LaAgPb (P6₃mc) by r2SCAN → Ag–Pb nearest-neighbor distance 2.91 angstrom, La–Ag nearest-neighbor distance 3.24 angstrom